{"compound": "aqueous cleavage of the Si-Si bond of SiF-Si across the dimer of a nine-atom cage cut from Si(100) and capped with H (a cluster model of silicon) by F⁻", "system": "3 added explicit waters, c(etchant) = 1 mol/L, along the associative path", "method": "LC-ωPBE-D3(BJ)/SMD//B3LYP-D4", "remark": "this method missed its lab check", "free energy of the pre-reaction complex with respect to the isolated reactants at 25 °C [kJ mol⁻¹]": 35.1, "Gibbs free energy of the first intermediate (adduct) relative to the separated reactants at 25 °C [kJ mol⁻¹]": 32.7, "G_rel of intermediate 2 after bond scission and attachment of a new group to the center (25 °C, reference: separated reactants) [kJ mol⁻¹]": 55.9, "free-energy change for forming the third intermediate (cleaved bond, new group at the reaction centre) from the separated reactants at 25 °C [kJ mol⁻¹]": 52.5, "free energy of the H-transfer transition state TS4 relative to the isolated reactants at 25 °C [kJ mol⁻¹]": 60.7, "ΔG(separated reactants → product complex) at 25 °C [kJ mol⁻¹]": -73.2}
{"compound": "gas-phase reaction SnF4(PH3) → SnF4 + PH3", "method": "a collision-limit estimate on CCSD(T)//PBE0-D3(BJ)", "remark": "not checked against measurements", "log10 of the upper limit to the high-pressure-limit rate constant (s⁻¹) at 200 °C": 11.4, "log10 of the upper limit to the high-pressure-limit rate constant (s⁻¹) at 300 °C": 12.3, "log10 of the upper limit to the high-pressure-limit rate constant (s⁻¹) at 400 °C": 12.9}
{"compound": "gaseous LaF2⁻", "system": "singlet, anion of: lanthanum difluoride", "method": "ωB97X-D3(BJ)", "remark": "the ion may have a lower form", "ω_harm (mode 1 of 3, numbered by increasing wavenumber) [cm^-1]": 108, "ω_harm (mode 2 of 3, numbered by increasing wavenumber) [cm^-1]": 472, "ω_harm (mode 3 of 3, numbered by increasing wavenumber) [cm^-1]": 487}
{"compound": "amorphous In-Ga-Zn oxide (In:Ga:Zn = 4:1:1)", "system": "Zn atom (bonded to 4 O; 2.60 Å from the defect) at interstitial H (charge +1; as a hydroxyl; nearest metals In at 2.6 Å, Zn at 2.6 Å, In at 2.7 Å, In at 2.8 Å and Ga at 3.2 Å)", "method": "LAK on r²SCAN geometries", "remark": "such values missed their lab check; a learned potential made the glass", "⁶⁷Zn NMR quadrupolar coupling parameter C_Q [MHz]": 25.8}
{"compound": "a-InGaZnO4 obtained at a quenching rate of 3 K ps⁻¹", "system": "O atom (bonded to 1 In, 2 Ga and 1 Zn; 3.93 Å from the defect) at interstitial H (charge +1; as a hydroxyl; nearest metals Ga at 2.3 Å, In at 2.5 Å, In at 2.8 Å, In at 3.1 Å and Zn at 3.2 Å)", "method": "r2SCAN meta-GGA", "remark": "such values missed their lab check; a learned potential made the glass", "electric quadrupole coupling constant C_Q of the O-17 nucleus [MHz]": 4.87, "quadrupole asymmetry parameter η": 0.38}
{"compound": "one hydrogen atom per cell adsorbed on CsCl-type IrAl(110)", "system": "101 Å² surface supercell", "method": "PBEsol + spin-orbit coupling + Boltzmann transport", "remark": "the same calculation in r2SCAN missed its lab check on pure metals; a wider cell would probably scatter more", "non-specularity 1 − p of electron scattering (0 if specular)": 0.261, "Δρ·d per surface, thick-film limit, averaged over current directions [μΩ cm nm]": 11.34, "thickness-normalised excess resistivity Δρ·d for one surface of a thick film, current in the [001] direction [μΩ cm nm]": 5.45, "thickness-normalised excess resistivity Δρ·d for one surface of a thick film, current in the [1-10] direction [μΩ cm nm]": 17.07, "diffuse scattering cross section per defect [Å²]": 6.8, "Δ(ρd) at 1 defect/nm², relative to the clean surface [μΩ cm nm]": 2.97}
{"compound": "gas-phase ion-pair formation e⁻ + BMe2(NMe3) → BMe(NMe3)⁺ + CH3⁻ + e⁻", "method": "B2GP-PLYP-D3(BJ)//ωB97X-D3(BJ)", "remark": "not checked against measurements", "thermochemical threshold at 0 K [eV]": 8.81}
{"compound": "reaction Al(CH3)2(Cp)* → Al(CH3)2* + (Cp)* on Al/Sc-terminated Al3Sc(111)", "method": "rev-vdW-DF2", "remark": "this method missed its lab check", "E_TS − E_IS, with the adsorbed reactant as initial state [eV]": 0.16, "transition-state level on the energy profile, with the gas-phase reactant as zero [eV]": -1.21}
{"compound": "model 2 of the SiO2/Si(001) interface", "system": "Si atom (bonded to 2 O at 1.61 to 1.63 Å and 2 Si at 2.32 to 2.35 Å; 2.3 Å from the defect's centre; 1.3 Å into the Si from the interface) at a regular Si-Si bond with added H (charge 0; spin moment 1 μB; 1.8 Å into the Si from the interface) in a stack", "method": "r²SCAN ΔSCF on HSE06 geometries", "remark": "atoms' shifts narrowly missed their lab check; one small model of the interface; the mean of any spin-split line; atoms move off their sites; the passivant doesn't stay bonded at the defect; the named bond stays whole, and another breaks; the frozen core made Si's shifts 12% too large in test molecules", "Si 2p binding energy shift with respect to the same atom without the defect [eV]": -0.15}
{"compound": "anatase TiO2 supercell of 8 formula units with 1 In and 1 P substituting for Ti", "system": "lowest-energy configuration in the search, zero-stress geometry, symmetry Cm", "method": "r²SCAN+rVV10", "remark": "not checked against measurements", "lattice constant along the shortest axis [Å]": 3.640, "intermediate unit-cell dimension [Å]": 3.772, "max(a, b, c) [Å]": 9.992, "V per formula unit [Å³]": 34.30, "maximum displacement from an ideal lattice site [Å]": 0.67}
{"compound": "gaseous MoFCl5⁻", "system": "doublet, anion of: pentachlorofluoromolybdenum", "method": "ωB97X-D3(BJ)", "Mo Hirshfeld charge [e]": 0.66, "F Hirshfeld charge [e]": -0.23, "lowest Cl Hirshfeld atomic charge [e]": -0.30, "most positive chlorine Hirshfeld atomic charge [e]": -0.24, "Hirshfeld N_α − N_β for the Mo atom": 0.79, "Hirshfeld N_α − N_β for the F atom": -0.01}
{"compound": "fragmentation of gaseous FeO(OH)2 into FeO(OH) and OH⁻ upon electron capture", "method": "r²SCAN-D4//ωB97X-D3(BJ)", "remark": "not checked against measurements; the double hybrid and the other functionals disagree; a ground state's spin is unsure", "thermochemical threshold at 0 K [eV]": 1.80}
{"compound": "reaction CH3* → CH2* + H* on Al/Ni-terminated NiAl(110) precovered with 5.3 CH3 per nm²", "system": "surface cell area 0.94 nm²", "method": "RPBE//rev-vdW-DF2", "remark": "not checked against measurements", "surface reaction energy ΔE, each adsorbate in its own cell [eV]": 0.34}
{"compound": "one Sr atom on a free-standing graphene monolayer with a divacancy and 4 substitutional O at its rim", "method": "HSE06+rVV10 on r²SCAN+rVV10 geometries", "remark": "not checked against measurements; the highest hop lies on one face, not in the crossing", "cross-layer diffusion barrier starting at the landing site [eV]": 1.52}
{"compound": "an isolated pair of neutral Sb and I atoms", "system": "lowest electronic state found, spin-unrestricted", "method": "scalar-relativistic r²SCAN", "⟨S²⟩ at 0.35 Å": 2.01, "⟨S²⟩ at 0.4 Å": 2.00, "⟨S²⟩ at 0.45 Å": 2.01, "⟨S²⟩ at 0.5 Å": 2.01, "⟨S²⟩ at 0.6 Å": 2.15, "⟨S²⟩ at 0.7 Å": 6.01}
{"compound": "the reaction CH3CHCH2* → CH3CHCH* + H* on Mo(111)", "method": "optB88-vdW//rev-vdW-DF2", "remark": "not checked against measurements", "surface reaction energy ΔE, each adsorbate in its own cell [eV]": -0.11}
{"compound": "surface reaction TaF5(ads) + H(ads) → TaF4(ads) + HF(ads) on N-terminated ε-TaN(10-11)", "method": "r²SCAN+rVV10//rev-vdW-DF2", "remark": "the same calculation in rev-vdW-DF2 missed its lab check; a lower path, on which other bonds change too, may exist; only an estimate, as no saddle converged; a reactant or product has no intact minimum", "barrier height from the separately adsorbed reactants [eV]": 3.07}
{"compound": "the reactant complex of the gas-phase oxidative addition Ir(acac)(CO) + CH3CH2I → Ir(C2H5)(acac)I(CO)", "system": "singlet; acac: acetylacetonate", "method": "ωB97X-D3(BJ)", "length of the C–I bond that is cleaved in the reaction [Å]": 2.13, "C–I Mayer BO (bond cleaved in the reaction)": 0.99, "separation of the iridium and carbon atoms between which the reaction forms a bond [Å]": 3.58, "Mayer bond order for the iridium–carbon bond established in the course of the reaction": 0.00, "separation of the iridium and iodine atoms between which the reaction forms a bond [Å]": 2.55, "Mayer bond order for the iridium–iodine bond established in the course of the reaction": 0.69}
{"compound": "gas-phase reaction Pt(triaz)2 → Pt(triaz) + triaz", "system": "triaz: 1,3-diisopropyltriazenido", "method": "a collision-limit estimate on ωB97M(2)//PBE0-D3(BJ)", "remark": "not checked against measurements", "log10 of the upper limit to the high-pressure-limit rate constant (s⁻¹) at 200 °C": -28.8, "log10 of the upper limit to the high-pressure-limit rate constant (s⁻¹) at 300 °C": -19.8, "log10 of the upper limit to the high-pressure-limit rate constant (s⁻¹) at 400 °C": -13.5}
{"compound": "2H-tungsten diselenide", "space_group": "#194", "system": "N incorporated on the Se sublattice neighboring Nb incorporated on the W sublattice (NSe–NbW), 2H, expt. lattice constants, q = 0, Cs defect symmetry", "method": "RPBE", "interatomic distance d_N–W from the defect N, averaged over 2 adjacent W atoms [Å]": 1.999}
{"compound": "gaseous VCl", "system": "name: vanadium monochloride", "method": "B2GP-PLYP-D3(BJ)//ωB97X-D3(BJ)", "remark": "not checked against measurements; not a one-electron transition, so may not be a spectrum's first strong band", "IP_vert [eV]": 7.44}
{"compound": "H-covered Si0.5Ge0.5(001)-(2×1) under −2.0% epitaxial strain, commensurate with Si", "system": "reaction Si3H8(g) + H* → SiH3* + Si2H6(g) (exchange with a surface group; the molecule's Si atom gives one of its own H atoms to the leaving group, and takes the surface's) at a surface Si atom, 2.36 nm² surface cell", "method": "transition-state theory on ωB97M-V//r²SCAN+rVV10", "remark": "not checked against measurements; a higher saddle may lie on the way; one random arrangement of the alloy", "log10 of the surface reaction rate constant in s⁻¹, starting from the adsorbed state, at 800 °C": 3.5, "log10 of the surface reaction rate constant in s⁻¹, starting from the adsorbed state, at 1000 °C": 5.0}
{"compound": "oxygen vacancy complexed with sulfur in the vicinity of the interface of amorphous Al2O3 with bixbyite-type In2O3(001)", "system": "in bixbyite In2O3, 0.0 Å from interface 1", "method": "HSE06 hybrid DFT", "remark": "one site in one model", "total spin moment in charge state 0 [Bohr magnetons]": 0.00, "shortest bond distance from the S atom, to a neighbouring Al, charge state 0 [Å]": 2.237, "intrinsic atomic orbital (IAO) partial charge of S in charge state 0 [e]": -0.34}
{"compound": "wurtzite ZnO with Ca on 8.33% of the cation sites", "system": "(0001) film at -1% biaxial strain, one quasi-random Zn44Ca4O48 cell, single domain", "method": "DFT (PBEsol)", "remark": "not checked against measurements", "elastic stiffness constant C11 [GPa]": 192, "elastic stiffness constant C12 [GPa]": 122, "elastic stiffness constant C13 [GPa]": 111, "elastic stiffness constant C33 [GPa]": 204, "elastic stiffness constant C44 [GPa]": 32}